First-principles data

LDA predicts that the hexagonal MoRu(11-20) surface in P-6m2 (thickness t = 8.3 Å) (remark: doubtful: it includes the strain energy of another functional's geometry) has a surface energy of 3.1 J/m^2.
PW91 gives the hexagonal Pb3Sn(0001) surface in P6_3/mmc (thickness t = 14.1 Å) (remark: doubtful: it includes the strain energy of another functional's geometry) a surface energy of 0.3 J/m^2.